At the r2SCAN on r2SCAN+rVV10 geometries level, a free-standing TiO2(101) thin film (rutile, P42/mnm, 6 cation layers) (2×1 cell, with 5 HF taken up on each face per 50 Å² cell) (remark: not checked against measurements; these methods wrongly put other TiO2 phases below rutile) shows a 0 K formation energy E_f relative to bulk rutile (P42/mnm) and HF(g) of -309.0 meV per cation.